monoclinic Hf2NiP(010) (No. 11), d_slab = 5.3 Å by LDA (remark: doubtful: it includes the strain energy of another functional's geometry) → surface energy 2.7 J/m2